DFT results

- GaCrTeO6 (1 0 0) (P42nm, No. 102), terminated by 3 O, with GaCrTe beneath: r2SCAN+U change in distance of the outermost O atoms from the slab midplane on relaxation 0.10 Å
- Cr3N2 (10-10) (R-3c, No. 167), terminated by half a layer of Cr3N2, with Cr3N2 beneath: r²SCAN change in distance of the outermost Cr atoms from the slab midplane on relaxation -0.12 Å, change in distance of the outermost N atoms from the slab midplane on relaxation -0.06 Å